According to GGA-PBEsol, Li2Ba2ZrS5 (C2/m) (-0.5% biaxial strain in the (001) plane) has a lowest ω_opt(Γ) (< 0 if imaginary) of 52.28 cm⁻¹.